{"formula": "tetragonal WFe5", "sg": "P4/mmm, tetragonal", "xc": "DFT-r2SCAN", "mean interband ε2 from 800 to 2500 nm": 45}
{"formula": "orthorhombic ScMn6Al6", "sg": "Imm2, orthorhombic", "xc": "DFT-r2SCAN", "largest spin moment within a sphere [μB]": 3.03, "best other order less best altermagnet [meV per magnetic atom]": -41}
{"formula": "YNi2Ir3", "sg": "P6/mmm", "xc": "DFT-r2SCAN", "nearest neighbours (Ni–Ir) [Å]": 2.51, "nearest neighbours (Y–Ni) [Å]": 2.99}
{"formula": "trigonal Ta3Mn8Al", "sg": "P3m1, trigonal", "xc": "DFT-r2SCAN", "log moment slope with log volume": 2.48, "hydrostatic bulk modulus [GPa]": 124}
{"formula": "BaY2PtO5", "sg": "P4/mbm", "xc": "DFT-r2SCAN", "electron mass (in the ab plane) [m_e]": 2.8, "electron mass (along c) [m_e]": 1.7}
{"formula": "AmI2", "sg": "P21/c", "xc": "r2SCAN+rVV10", "site moments (Am) [μB]": 6.73}
{"formula": "Mg4PdBi", "sg": "C2/c", "xc": "DFT-r2SCAN", "electrons per atom (filled shells, Pd 4d)": 9.7, "band centre from the Fermi level (filled shells, Pd 4d) [eV]": -3.52, "electrons per atom (filled shells, Bi 6s)": 1.9, "band centre from the Fermi level (filled shells, Bi 6s) [eV]": -11.45, "electrons per atom (filled shells, Bi 6p)": 4.7, "band centre from the Fermi level (filled shells, Bi 6p) [eV]": -3.04}
{"formula": "Zn2P4O12·8H2O", "sg": "P-1", "xc": "DFT-r2SCAN", "hole mass (at 5° from [111]) [m_e]": 5.1, "hole mass (at 7° from [10−1]) [m_e]": 21}
{"formula": "rhombohedral V11W2", "sg": "R-3m, rhombohedral", "xc": "DFT-r2SCAN", "plasma frequency [eV]": 2.58, "rms Fermi velocity [×10⁵ m/s]": 2.48, "resistivity times mean free path [×10⁻¹⁶ Ω m²]": 21.0, "lowest plasma frequency [eV]": 2.51, "highest plasma frequency [eV]": 2.71, "resistivity times mean free path along best axis [×10⁻¹⁶ Ω m²]": 20.2}
{"formula": "triclinic C19H14F3OP", "sg": "P-1, triclinic", "xc": "r2SCAN+rVV10", "mean electron mass [m_e]": 7.60}
{"formula": "Ti2Ni3Cu3", "sg": "R32", "xc": "DFT-r2SCAN", "remark": "metallic, and in good metals electrons carry most of the heat", "bulk over shear modulus": 3.15, "longitudinal sound speed [km/s]": 5.69, "transverse sound speed [km/s]": 2.69, "mean sound speed [km/s]": 3.03, "Debye temperature [K]": 392, "minimum lattice thermal conductivity [W/(m K)]": 1.2}
{"formula": "hexagonal CaPt2Zn3", "sg": "P6/mmm, hexagonal", "xc": "DFT-r2SCAN", "plasma frequency [eV]": 6.17, "rms Fermi velocity [×10⁵ m/s]": 8.72, "resistivity times mean free path [×10⁻¹⁶ Ω m²]": 12.0, "lowest plasma frequency [eV]": 4.82, "highest plasma frequency [eV]": 8.24, "resistivity times mean free path along best axis [×10⁻¹⁶ Ω m²]": 7.65}
{"formula": "tetragonal CaSc4Rh5", "sg": "P4/mmm, tetragonal", "xc": "DFT-r2SCAN", "energy of formation [eV/atom]": -0.94}
{"formula": "orthorhombic BaCa2Ga", "sg": "Cmcm, orthorhombic", "xc": "DFT-r2SCAN", "resistivity times mean free path along worst axis [×10⁻¹⁶ Ω m²]": 243, "spin polarisation of current [%]": -23}
{"formula": "trigonal Ti4Au2CN", "sg": "P-3m1, trigonal", "xc": "DFT-r2SCAN", "electrons per atom (filled shells, Ti 3d)": 2.8, "band centre from the Fermi level (filled shells, Ti 3d) [eV]": -2.42, "electrons per atom (filled shells, Au 5d)": 9.6, "band centre from the Fermi level (filled shells, Au 5d) [eV]": -4.78, "electrons per atom (filled shells, C 2p)": 3.4, "band centre from the Fermi level (filled shells, C 2p) [eV]": -3.48}
{"formula": "rhombohedral K2TlNi3F12", "sg": "R-3m, rhombohedral", "xc": "r2SCAN+U", "net moment [μB/atom]": 0.28}
{"formula": "orthorhombic Ca3WN4", "sg": "Pmn21, orthorhombic", "xc": "DFT-r2SCAN", "hydrostatic bulk modulus [GPa]": 77.5}
{"formula": "FeCrO2F2", "sg": "Pmm2", "xc": "r2SCAN+U+rVV10 shifted to the HSE06 gap", "refractive index at 589 nm (along a)": 2.00, "refractive index at 589 nm (along b)": 2.12, "refractive index at 589 nm (along c)": 1.86}
{"formula": "CsYO2", "sg": "P63/mmc", "xc": "DFT-HSE06", "theoretical band gap [eV]": 4.22}
{"formula": "rhombohedral Ca3Rh7Zn2", "sg": "R-3m, rhombohedral", "xc": "DFT-r2SCAN", "electrons per atom (filled shells, Rh 4d)": 8.5, "band centre from the Fermi level (filled shells, Rh 4d) [eV]": -2.17, "electrons per atom (filled shells, Zn 3d)": 10, "band centre from the Fermi level (filled shells, Zn 3d) [eV]": -7.05}
{"formula": "orthorhombic RaLa2Cr2TiO9", "sg": "Cmmm, orthorhombic", "xc": "r2SCAN+U", "hole mass (along a) [m_e]": 3.2, "hole mass (along c) [m_e]": 4.6, "hole mass (along b) [m_e]": 7.4}
{"formula": "orthorhombic LaZrNi10", "sg": "Pmmm, orthorhombic", "xc": "DFT-r2SCAN", "electrons per atom (filled shells, La 5d)": 2.6, "band centre from the Fermi level (filled shells, La 5d) [eV]": -2.88, "electrons per atom (filled shells, La 4f)": 0.3, "band centre from the Fermi level (filled shells, La 4f) [eV]": -1.87, "electrons per atom (filled shells, Zr 4d)": 3.0, "band centre from the Fermi level (filled shells, Zr 4d) [eV]": -2.87}
{"formula": "Sr2Zn3In6", "sg": "P-62m", "xc": "DFT-r2SCAN", "permittivity at 633 nm (ε1)": -0.59, "permittivity at 633 nm (ε2)": 33}
{"formula": "orthorhombic LaRhGa2Si", "sg": "Imm2, orthorhombic", "xc": "DFT-r2SCAN", "mean Bader basin volume (La) [Å³]": 21.4, "mean Bader basin volume (Rh) [Å³]": 20.8, "mean Bader basin volume (Ga) [Å³]": 16.5, "mean Bader basin volume (Si) [Å³]": 17.7}
{"formula": "AuAl", "sg": "Pnma", "xc": "DFT-r2SCAN", "plasma frequency [eV]": 6.61, "rms Fermi velocity [×10⁵ m/s]": 11.4, "resistivity times mean free path [×10⁻¹⁶ Ω m²]": 13.4, "lowest plasma frequency [eV]": 5.35, "highest plasma frequency [eV]": 7.98, "resistivity times mean free path along best axis [×10⁻¹⁶ Ω m²]": 9.92}
{"formula": "monoclinic K3YSc2Se6", "sg": "C2/m, monoclinic", "xc": "r2SCAN+rVV10", "volume [Å³/atom]": 26.6}
{"formula": "MgFePt6", "sg": "P4/mmm", "xc": "DFT-r2SCAN", "magnetisation [T]": 0.46, "spin polarisation at Fermi level [%]": 17}
{"formula": "Zr2IrPd", "sg": "P21/m", "xc": "DFT-r2SCAN", "bulk modulus [GPa]": 165}
{"formula": "monoclinic La6Ag3Zn", "sg": "P21/m, monoclinic", "xc": "DFT-r2SCAN", "states at the Fermi level [per eV per atom]": 0.96}
{"formula": "rhombohedral NiSc7I12", "sg": "R-3, rhombohedral", "xc": "r2SCAN+rVV10", "hole mass (in the ab plane) [m_e]": 7.3, "hole mass (along c) [m_e]": 12}
{"formula": "hexagonal Hf6CrSi2", "sg": "P-62m, hexagonal", "xc": "DFT-r2SCAN", "shear modulus [GPa]": 67.6, "Young's modulus [GPa]": 171, "Poisson ratio": 0.27, "density [g/cm³]": 11.4, "hydrostatic bulk modulus [GPa]": 122, "universal anisotropy index": 0.95}
{"formula": "tetragonal VMn2Zn", "sg": "P4/mmm, tetragonal", "xc": "DFT-r2SCAN", "mean Bader charge (V) [e]": 0.52, "mean Bader charge (Mn) [e]": -0.03, "mean Bader charge (Zn) [e]": -0.46}